Calculated properties

diamond cubic Si (Fd-3m), vacancy of Si, charge -1, spin 1/2, about C2v symmetry, nucleus: Si with 4 Si at 2.35 to 2.36 Å, 3.99 Å from the atom with the most spin, mean of 4 alike by r²SCAN on HSE06 geometries (remark: not the lowest state that a search found; the ground state is unsure; the isotropic part lacks core polarization) → isotropic ²⁹Si hyperfine coupling a -13.2 MHz, axial ²⁹Si hyperfine coupling b (A∥ = a + 2b) -2.17 MHz